Relaxed structures from a DFT study of Ca on Zr's site next to interstitial H in ZrO2 (P21/c)

They can include metastable forms, forms that only their symmetry keeps from distorting, and reference structures, such as a clean host or a free molecule. Many lattices were held, and may come from another functional. Learned potentials proposed many of the starting structures, and made any amorphous part.

A supercell with the defect (1 Ca, 1 H, 96 O and 47 Zr atoms, net moment 1 μB), relaxed in HSE06:
145
Lattice="-4.2917 -10.4497 -5.2508 4.2917 -10.4497 5.2508 -11.1685 5.2249 5.2802" pbc="T T T"
Zr -3.385 -10.23 -3.726
O -4.944 -9.113 -2.74
O -4.489 -11.799 -2.501
O -4.493 -6.573 -2.495
O -2.602 -9.527 -1.859
O -2.619 -14.773 -1.839
O -7.793 -9.6 -1.795
O -2.617 -4.329 -1.843
Zr -6.065 -10.699 -1.505
Zr -6.055 -5.448 -1.519
Zr -3.803 -13.28 -1.095
Zr -8.963 -8.059 -1.096
Zr -3.818 -8.066 -1.099
O -2.098 -17.403 -0.787
O -7.078 -12.283 -0.771
O -2.094 -12.163 -0.793
O -12.452 -6.856 -0.757
O -7.245 -6.948 -0.79
O -2.119 -6.925 -0.777
O -0.234 -19.63 -0.106
O -5.348 -14.439 -0.107
O -0.229 -14.412 -0.132
O -5.38 -9.184 -0.113
O -0.237 -9.182 -0.136
O -10.548 -9.117 -0.125
O -10.537 -3.954 -0.125
O -5.365 -3.961 -0.134
O -0.224 -3.949 -0.131
O -10.076 -6.48 0.122
O -4.924 -6.49 0.139
O -4.836 -11.71 0.162
O -13.327 -3.567 0.742
O -3.028 -13.962 0.794
O -8.209 -8.725 0.801
O -3.033 -8.743 0.778
O -8.206 -3.519 0.796
O -3.044 -3.529 0.811
Zr -1.343 -18.081 1.114
Zr -6.408 -12.795 1.14
Zr -1.328 -12.842 1.1
Zr -11.64 -7.596 1.109
Zr -6.498 -7.615 1.116
Zr -1.336 -7.616 1.097
Zr -11.648 -2.397 1.106
Zr -6.496 -2.385 1.126
Zr -1.336 -2.395 1.1
Zr -4.22 -15.452 1.534
Zr 0.902 -15.463 1.523
Zr -9.418 -10.204 1.536
Zr -4.22 -10.211 1.539
Zr 0.904 -10.232 1.513
Zr -9.392 -5.003 1.537
Zr -4.267 -5.006 1.516
Zr 0.919 -4.995 1.511
Zr -4.275 0.194 1.545
O -2.525 -16.574 1.838
O -2.52 -11.351 1.845
O -7.673 -11.325 1.818
O -7.698 -6.141 1.85
O -2.545 -0.918 1.847
O -12.856 -6.134 1.873
O -2.536 -6.15 1.881
O -7.78 -0.933 1.859
O -5.837 -3.947 2.45
O -5.765 -14.318 2.514
O -0.654 -14.337 2.497
O -10.976 -9.097 2.517
O -5.803 -9.093 2.518
O -0.655 -9.115 2.503
O -10.964 -3.883 2.509
O -0.655 -3.894 2.507
O -5.814 1.39 2.517
O -0.192 -11.803 2.742
O -0.162 -6.595 2.749
O -5.465 -1.227 2.661
O -5.354 -16.989 2.756
O -10.526 -11.786 2.789
O -5.346 -11.775 2.766
O -10.513 -6.564 2.757
O -5.332 -6.553 2.771
O -10.532 -1.342 2.767
O -8.556 -14.653 3.288
O -3.459 -14.773 3.424
O 1.663 -9.58 3.429
O -8.641 -9.547 3.432
O -3.457 -9.54 3.42
O -8.638 -4.329 3.436
O -8.645 0.935 3.417
O -3.325 -4.26 3.465
H -2.85 -3.402 3.547
Zr -6.893 -15.898 3.715
Zr -6.939 -10.667 3.734
Zr -1.757 -10.681 3.731
Zr -1.664 -5.539 3.75
Zr -12.075 -5.446 3.744
Zr -6.912 -5.428 3.746
Zr -6.958 -0.199 3.735
Zr -12.088 -10.672 3.755
Zr -12.084 -0.226 3.75
Zr -4.665 -13.284 4.17
Zr 0.474 -13.289 4.15
Zr -9.862 -13.25 4.175
Zr -9.837 -8.054 4.161
Zr -4.678 -8.068 4.16
Zr 0.496 -8.095 4.172
Zr -9.835 -2.832 4.163
Ca -4.841 -2.698 4.209
Zr -9.837 2.398 4.175
O -2.969 -12.154 4.482
O 2.187 -12.181 4.465
O -8.146 -12.139 4.477
O -8.128 -6.942 4.474
O -2.966 -6.92 4.478
O -8.136 -1.729 4.474
O -6.253 -9.195 5.135
O -1.086 -9.202 5.14
O -6.337 -4.055 5.268
O -10.941 -11.732 5.408
O -5.808 -11.73 5.38
O -0.62 -11.74 5.36
O -5.786 -6.557 5.385
O -10.933 -6.496 5.392
O -0.61 -6.53 5.387
O -10.949 -1.261 5.398
O -10.95 3.958 5.403
O -5.921 -1.156 5.452
O -3.906 -8.761 6.034
O -9.053 1.715 6.046
O -9.074 -8.748 6.055
O 1.247 -8.745 6.063
O -9.102 -3.492 6.084
Zr -7.386 -7.637 6.357
Zr -2.219 -7.617 6.368
O -3.9 -3.531 6.364
Zr -7.374 -2.397 6.386
Zr -5.128 -10.233 6.782
Zr -5.221 -5.083 6.804
O -8.572 -11.377 7.113
O -3.436 -6.172 7.119
O -8.546 -6.122 7.111
O -8.567 -0.896 7.12
O -6.693 -9.1 7.771
O -6.698 -3.886 7.842
O -6.227 -6.556 8.029
Zr -7.804 -5.447 9.023
